Calculated properties

baddeleyite-type HfO2, indium atom occupying a hafnium lattice site complexed with a lanthanum atom occupying a hafnium lattice site, spin-1/2 center with charge -1 and roughly C1 symmetry; DD-PBE0 on HSE06 geometries (remark: this charge is never the stable one); net spin on all the Hf atoms: -0.02 electrons; net spin on all the In atoms: -0.01 electrons; net spin on all the La atoms: 0.02 electrons; net spin on all the O atoms: 1.00 electrons